At the HSE06 level, the complex formed by Sc substituting for Al and an Al vacancy in w-aluminum nitride (in its lowest form at each charge) (remark: not checked against measurements) shows a ΔE^f (q = -2, EF = Ev, hydrostatic, ΔV/V0 = -1.5%) of 216 meV, a ΔE^f (q = -2, EF = Ev, hydrostatic, ΔV/V0 = +1.5%) of -229 meV, a ΔE_form (-2% biaxial strain, (001) plane, q = -2, EF at VBM) of 1023 meV, a ΔE_form (+2% biaxial strain, (001) plane, q = -2, EF at VBM) of -1195 meV, a ΔE_form (-1% strain, uniaxial stress ∥ [100], q = -2, EF at VBM, most stable orientation) of 186 meV and a ΔE_form (+1% strain, uniaxial stress ∥ [100], q = -2, EF at VBM, most stable orientation) of -221 meV. At the transition-state theory on r2SCAN+rVV10 level, the reaction NH3(g) + CH3* → NH2* + CH4(g) (exchange with a surface group; the molecule's H atom bonds to the surface group's C atom, and the rest of the molecule stays on the surface) at a surface B atom next to N on otherwise bare GaN(10-10) (a neighbouring N bears H, 1.32 nm² cell) (remark: not checked against measurements) shows a log10 of the number of barrier crossings per second per free site from the gas at 1 Torr, 700 °C of 1.4, a log10 of the number of barrier crossings per second per free site from the gas at 1 Torr, 900 °C of 1.7, a log10 of the number of barrier crossings per second per free site from the gas at 1 Torr, 1100 °C of 1.9, a log10 of the rate coefficient in s⁻¹ for crossing the barrier out of the adsorbed state at 700 °C of 4.4, a log10 of the rate coefficient in s⁻¹ for crossing the barrier out of the adsorbed state at 900 °C of 6.0 and a log10 of the rate coefficient in s⁻¹ for crossing the barrier out of the adsorbed state at 1100 °C of 7.1. At the G0W0@ωB97X-D3(BJ)//ωB97X-D3(BJ) level, gaseous SeMe(CF3) (name: methyl(trifluoromethyl)selenium) shows an IE of occupied level 7, numbered from the top with degenerate levels merged of 15.9 eV, an IE of occupied level 8, numbered from the top with degenerate levels merged of 16.0 eV, an IE of occupied level 9, numbered from the top with degenerate levels merged of 17.0 eV and an IE of occupied level 10, numbered from the top with degenerate levels merged of 18.6 eV. At the PBEsol level, the band of the O-H stretch of OH bonded to Hf (the 2nd highest in wavenumber of 3 such; one mode per cell) at the reacting site before the step Hf-O-H* + TiCl4 → Hf-O-TiCl3* + HCl (earlier: HfCl4 binds at O-H and loses Cl as HCl, then H2O replaces the grafted group's Cl with OH, releasing HCl (three times)) on α-cristobalite SiO2(101) with 4.9 single silanols per nm² (1.6 nm² cell) shows an average length of the stretching bonds of 0.969 Å. At the r2SCAN+rVV10 level, an N atom (in C6H18N3Ti; bonded to 2 C and Ti, and to Ga of the surface) of the adsorbed product of the step Ti(NMe2)4 → Ti(NMe2)3* + NMe2* on bare GaAs(110) surface (coverage 0.74 per nm²) (remark: the product may have lower forms) shows a shortest N–C bond length of 1.48 Å, a longest N-C bond distance of 1.49 Å, a N–Ti bond length of 2.12 Å, a N–Ga bond length to the surface of 2.16 Å and a height above the topmost non-hydrogen atom of the adsorbate-free surface of 1.6 Å. According to HSE06 ΔSCF on r2SCAN geometries, an O atom (of a hydroxyl; neighbours Ga at 1.90 Å (which has 4 O), Ga at 1.94 Å (4 O); H at 0.979 Å; 0.98 Å from the defect) at interstitial H (charge +1; as a hydroxyl; nearest metals Ga at 2.4 Å, Ga at 2.4 Å, Ga at 3.0 Å, Ga at 3.1 Å and In at 3.4 Å) in In-Ga-O in the amorphous phase (In:Ga at. ratio 1:2) (remark: a learned potential made the glass; without the cell's charged background, about 0.2 eV higher per unit of positive charge) has an oxygen 1s core-level binding energy minus its mean value in the film without defects of 2.44 eV. At the PBEsol on HSE06 geometries level, the complex formed by Ge on a lattice site and Mg on a lattice site in C (carbon) (space group Fd-3m) (charge +1, spin 1/2, about Cs symmetry, nucleus: C with 3 C at 1.47 to 1.60 Å and 1 Mg at 1.86 Å, with the most spin) shows a ¹³C Fermi contact term a of 36.1 MHz, an axial component b of the carbon-13 hyperfine tensor (A∥ = a + 2b) of 29.9 MHz and a net spin within the atom's Voronoi cell of 0.247 electrons. At the optB86b-vdW on r2SCAN geometries level, Au impurity in IrSi (iridium monosilicide) (space group Pnma) (rich limits set by the pure elements or spontaneous vacancies, ignoring other compounds) (remark: not checked against measurements) shows an equilibrium activation energy for diffusion by the interstitial mechanism, relative to its most stable site (Ir-rich limit) of 3.00 eV and an equilibrium activation energy for diffusion by the interstitial mechanism, relative to its most stable site (Si-rich limit) of 4.30 eV. According to r2SCAN+rVV10, an N atom (in C6H18N3Ti; bonded to 2 C and Ti; one of 2 alike) of the adsorbed product of the step Ti(NMe2)4 → Ti(NMe2)3* + NMe2* on O(2×1)/W(110) with threefold-hollow adsorption at θ_O = 0.5 (coverage 0.88 per nm²) (remark: the product may have lower forms) has a N–C bond length of 1.45 Å, a N–Ti bond length of 1.92 Å and a height above the topmost non-hydrogen atom of the adsorbate-free surface of 2.8 Å. According to r2SCAN+rVV10, the band of the antisymmetric Si-C stretch of CH3 bonded to Si (mixed with the rock of CH3 bonded to Si; 2 modes per cell) at the reacting site after the step Si-H* + SiMe3(NMe2) → Si-SiMe3* + HNMe2 on H–Si(100)(2×1) with one Si–H bond per dimer atom (1.2 nm² cell) (remark: the product may have lower forms) has an intensity-weighted mean harmonic frequency of 690 cm⁻¹ and a harmonic freq. (deuterated, H → D) of 544 cm⁻¹. According to HSE06 on r2SCAN geometries, an O atom (bonded to 2 In and 1 Ga; 3.13 Å from the defect) at interstitial H (charge -1; as H on metal; nearest metals In at 1.8 Å, Ga at 2.4 Å, Ga at 2.9 Å, In at 2.9 Å and Zn at 3.0 Å) in non-crystalline In–Ga–Zn oxide with [In]:[Ga]:[Zn] = 3:2:1 (remark: such values missed their lab check; a learned potential made the glass; usually not the lowest form at this charge) has a C_Q(¹⁷O) of 5.72 MHz. At the r²SCAN level, an O atom (bonded to 3 Ga; to 2 Ga without the defect; 2.47 Å from the defect) at interstitial H (charge -1; as H on metal; nearest metals Ga at 1.7 Å, Ga at 1.8 Å, Ga at 2.6 Å, Ga at 2.9 Å and Ga at 3.2 Å) in a-Ga2O3 (remark: such values missed their lab check; a learned potential made the glass; usually not the lowest form at this charge; the sign means little, as η is near 1) shows a C_Q(¹⁷O) of -4.88 MHz and an electric-field-gradient (EFG) asymmetry η of 0.96. At the r2SCAN-D4/SMD//B3LYP-D4 level, the attack of HF(aq) that breaks the Si–N bond of SiF3-N(SiH3)2 (a cluster representing silicon nitride) (2 further explicit waters, etchant at 1 mol/L, associative path) (remark: this method missed its lab check; no saddle was found, so a constrained structure stands in for it) shows a free energy of the Si–N bond-breaking transition state TS4 relative to the isolated reactants at 25 °C of -15.6 kJ/mol. At the r2SCAN+rVV10 level, the band of the symmetric C-H stretch of CH3 bonded to Si (3 modes per cell) at the reacting site after the step N-H* + SiMe3(NMe2) → N-SiMe3* + HNMe2 on aminated m-HfO2(001) (bridging NH2: 3.8 nm⁻², bridging OH: 3.8 nm⁻²) (1.1 nm² cell) (remark: the product may have lower forms) shows an average length of the stretching bonds of 1.095 Å and a k∥ (Cartesian, interatomic, along the bond) of 29.8 eV/Å². At the r2SCAN+rVV10 level, Hf0.5Zr0.5O2 (polar orthorhombic, Pca2_1) co-doped with Al on 6.25% and Ti on 3.12% of cation sites, with charge-compensating vacancies on 1.56% of the O sublattice (stress-free, one quasi-random Zr15Hf14Al2TiO63 cell, uniform polarization reversal through the tetragonal structure) (remark: this method missed its lab check; the tetragonal structure is distorted; real films switch at far lower fields) shows an intrinsic coercive field from the maximum slope of the switching path, forward of 10.0 MV/cm and an intrinsic Ec from the steepest slope of the path (backward) of 6.0 MV/cm. At the CCSD(T) with measured sublimation enthalpies and rev-vdW-DF2's formation energy of the solid level, the reaction 5 MoBr4(g) + 29/3 SiH3CH3(g) → Mo5Si3(s) + 20/3 SiBr3CH3(g) + 13 H2(g) + 3 CH4(g) shows a ΔrH(298 K) of -21.91 eV. According to optB88-vdW//rev-vdW-DF2, a SiH3Cl adsorbate on Si-terminated NbSi2(10-12) bearing 16.3 F atoms nm⁻² (1.53 nm² cell) (remark: the same calculation in rev-vdW-DF2 missed its lab check on clean surfaces; the surface itself rearranges; an adsorbed state may be short-lived; it may split as it lands; the layer has a lower arrangement that the search missed; may include a further rebuilding of the surface) has an adsorption energy E_ads (negative = bound) of -0.39 eV. At the RPBE + harmonic transition-state theory on rescaled r2SCAN geometries and vibrations level, Cl_{i} migration in Mo3Si (trimolybdenum silicide) (space group Pm-3n) (remark: not checked against measurements; one hop wasn't confirmed by a DFT saddle, so a barrier may be higher; most of the impurity would be trapped at vacancies, so a measured diffusivity would be lower) shows a common logarithm of the diffusion constant in m² s⁻¹ at 100 °C of -9.4, a common logarithm of the diffusion constant in m² s⁻¹ at 400 °C of -8.4, a common logarithm of the diffusion constant in m² s⁻¹ at 800 °C of -8.0, an Arrhenius activation energy Ea of diffusion at 400 °C of 0.15 eV and a log₁₀[D₀/(m² s⁻¹)] at 400 °C of -7.3. According to r²SCAN, Ti_{i} migration in zinc blende gallium phosphide (space group F-43m) (path: the lowest for long-range travel, charge +1) (remark: not checked against measurements) has an energy barrier to migration with the cell volume changed hydrostatically by -1.5% of 1.853 eV, an energy barrier to migration with the cell volume changed hydrostatically by +1.5% of 1.685 eV, an activation energy for migration in the most favorable orientation, (001) biaxial strain of -2% of 1.870 eV, an activation energy for migration in the most favorable orientation, (001) biaxial strain of +2% of 1.596 eV, an Em under [110] uniaxial stress at -1% strain (most favourable orientation) of 1.761 eV and an Em under [110] uniaxial stress at +1% strain (most favourable orientation) of 1.705 eV. According to PBE0-D3(BJ)//ωB97X-D3(BJ), the gas-phase ligand exchange MoH2(EtCp)2 + SiH3N(CH3)2 → MoH(N(CH3)2)(EtCp)2 + SiH4 (remark: not checked against measurements) has a ΔH_rxn at 298 K of 79.4 kJ/mol. At the level of a mean-field microkinetic model on optB88-vdW//rev-vdW-DF2 (worse than guessing on published processes), Ru thermal ALD on Ru(10-11) with Ru(acac)2(CO)2 as precursor and B2H6 as co-reactant (doses: 10 Pa for 2 s then 100 Pa for 10 s, with 5 s purges, acac: acetylacetonate) (remark: this model missed its lab check; the precursor already loosens a ligand as it lands; the model has no sink for the precursor's carbon, so any that stays limits growth; no growth of Ru, with solid B favoured; that may be false, as this functional puts deposition too far uphill) shows a net Ru loading per cycle at T = 200 °C of 0.00 atoms/nm², a net Ru loading per cycle at T = 300 °C of 0.00 atoms/nm² and a net Ru loading per cycle at T = 400 °C of 0.00 atoms/nm². At the HSE06 level, the complex formed by C substituting for As and Sn substituting for In in CuAu-type InGaAs2 (an ordered alloy, in its lowest form at each charge) (remark: not checked against measurements) shows a relaxation volume in charge state 0 of -30.1 Å3, a rate of change of formation energy with (001) in-plane biaxial tensile strain at charge 0 of 116 meV/%, a min ∂E_form/∂ε for uniaxial stress along tetragonal [100], tension positive, minimum taken over orientations, charge state q = 0 of 48 meV/% and a formation energy change per unit tensile strain under uniaxial stress along [100] (tetragonal axes), highest value over orientations, q = 0 of 66 meV/%. At the r2SCAN+rVV10//rev-vdW-DF2 level, the reaction RuCl4* + Si* → RuCl3* + SiCl* on Ru/Si-terminated CsCl-type RuSi(110) precovered with 14.4 Si per nm² (0.97 nm² cell) (remark: the same calculation in rev-vdW-DF2 missed its lab check on clean surfaces' barriers; the surface itself rearranges; only an estimate, as no saddle converged; it binds differently on the clean surface) shows a transition-state destabilization relative to the clean surface, both energies referenced to the gas (positive = less stable) of 2.89 eV. According to HSE06 (partly with r2SCAN force constants) + T-matrix and Boltzmann transport, Rh substituting for Si in β-silicon nitride (charge +1, no free-carrier scattering, 1e20 defects/cm³, averaged over directions) (remark: the same calculation in r2SCAN missed its lab check on dopants that give free carriers; the defect's scattering is probably a little low; may not be converged in the phonon mesh; this method makes the pure crystal's conductivity far too high; a defect's relative effect may be much too large) has a relative decrease in lattice thermal conductivity κL at 300 K of 69 %.